Simulation summary

Calculations on gaseous SiFCl2Br⁺ (doublet, cation of: bromodichlorofluorosilane) with ωB97X-D3(BJ) yield a Br-Si-F angle of 108 degrees, a Cl-Si-Cl angle of 118 degrees, a smallest Cl-Si-F angle of 113 degrees and a largest Cl-Si-F angle of 116 degrees.